Simulation summary

We ran HSE on YCuOS (R-3m) (remark: doubtful) and found that its CBM effective mass is 0.39 m₀.
When tetragonal Cu2GeMgTe4 (I-4) is calculated with HSE, the CBM effective mass is 0.24 m₀.
When monoclinic PbSSeSn (Cm) is calculated with HSE, the CBM effective mass is 0.25 m₀.
We ran r²SCAN+rVV10 on monoclinic Br2GeI4In2Pb (Cm) and found that its CBM effective mass is 0.60 m₀.
When rhombohedral Ba3O9Sc4 (R-3) is calculated with SOGGA (remark: doubtful: the cell's symmetry or starting geometry may have kept it from a lower structure), the CBM effective mass is 1.66 m₀.
We ran GGA-PBEsol on rhombohedral Fr4P2Zn (R-3m) and found that its CBM effective mass is 0.21 m₀.
When trigonal BiF6InV (P3) is calculated with mBJ (remark: doubtful), the CBM effective mass is 0.93 m₀.
When rhombohedral GaInSSe (R3m) is calculated with LDA (VWN), the CBM effective mass is 0.13 m₀.
When monoclinic AgHg2SScSe3 (Cm) is calculated with HSE, the CBM effective mass is 0.23 m₀.
When orthorhombic CdMg2S2Se2Zn (Amm2) is calculated with GGA-PBEsol, the CBM effective mass is 0.17 m₀.
When cubic KNaTe (F-43m) is calculated with GGA-PBEsol, the CBM effective mass is 0.25 m₀.
When orthorhombic Br2ITl3 (Immm) is calculated with LDA (VWN) (remark: doubtful), the CBM effective mass is 0.30 m₀.
We ran GGA-PBEsol on monoclinic S5Sr6Te (C2/m) (remark: doubtful) and found that its CBM effective mass is 0.40 m₀.
We ran AM05 on rhombohedral CdHg2S5Zn2 (R3m) and found that its CBM effective mass is 0.08 m₀.
When monoclinic Ca2Ge2Se3Te (Pm) is calculated with GLLB-SC, the CBM effective mass is 0.29 m₀.
When trigonal Br2ClCs3 (P-3m1) is calculated with DFT-LDA, the CBM effective mass is 0.34 m₀.
When orthorhombic BeBr3Cs (Cmc21) is calculated with MS2, the CBM effective mass is 0.38 m₀.
We ran r²SCAN+D3(BJ) on KNaAu2Te2 (Amm2) and found that its CBM effective mass is 0.41 m₀.
When monoclinic I2KO6Rb (Pm) is calculated with GGA-PBEsol, the CBM effective mass is 0.44 m₀.
We ran DFT-LDA on tetragonal Al3GaIn2P6 (P-4m2) (remark: doubtful) and found that its CBM effective mass is 0.35 m₀.
When rhombohedral CSSc2 (R3m) is calculated with r²SCAN, the CBM effective mass is 0.32 m₀.
When trigonal calcium perrhenate (CaRe2O8) (P-3m1) is calculated with r²SCAN+rVV10, the CBM effective mass is 1.82 m₀.
When rhombohedral Cd5S2Te3 (R3m) is calculated with r²SCAN, the CBM effective mass is 0.11 m₀.
We ran r²SCAN on monoclinic Cd2Mg4OS5 (Cm) and found that its CBM effective mass is 0.25 m₀.
We ran r²SCAN on monoclinic Cu2GeHgS3Se (Cm) (remark: doubtful: the gap is so narrow that the bands may be inverted) and found that its CBM effective mass is 0.06 m₀.
When orthorhombic BrCs2I3Mg (Immm) is calculated with GGA-PBEsol, the CBM effective mass is 0.40 m₀.
When tetragonal GeHg2P4Si (I-4) is calculated with WC, the CBM effective mass is 0.06 m₀.
When monoclinic Ga3GdO6 (C2/m) is calculated with GGA-PBEsol, the CBM effective mass is 0.30 m₀.
When monoclinic Bi4CaO8Sr (Cm) is calculated with rVV10, the CBM effective mass is 0.46 m₀.
We ran revTPSS on TiSiO4 (Cmmm) and found that its CBM effective mass is 0.84 m₀.
When HgCd3STe3 (Amm2) is calculated with HSE, the CBM effective mass is 0.07 m₀.
We ran rev-vdW-DF2 on monoclinic Cd5S2Se2Te2Zn (Cm) and found that its CBM effective mass is 0.06 m₀.